{"formula": "beta-Ga2O3", "case": "nearest-neighbor Zr_Ga–V_O pair, CN(Ga site) = 6 O at 2.00 Å on average, CN(O site) = 3 Ga at 1.87 Å on average, total moment 1 μ_B in the +2 charge state and 0 μ_B in the +1 charge state, using the metastable structure of the +2 charge state", "xc": "DFT-r2SCAN", "remark": "one charge is never the lowest (negative U); the pair isn't bound at some charges; from an extrapolated curve; such barriers missed their lab check, and real ones can be far lower", "Marcus capture barrier (electron capture at charge +2) [eV]": 0.24}
{"formula": "bare Ti(0001)", "case": "ordered monolayer of the phosphonic acid C12H27O3P (R-PO(OH)2 → RPO3H* + ½ H2, R = dodecyl)", "xc": "r2SCAN+rVV10 on rev-vdW-DF2 geometries", "remark": "this kind of calculation missed its lab check; r2SCAN+rVV10's magnetism here may be an artefact; at one density or more, without spin, though the layer may be magnetic; at one density or more, a packing that reacted further is lower, so the layer may not last", "packing density with the lowest energy per molecule (out of 3.37, 3.85 and 4.49) [molecules/nm²]": 4.49}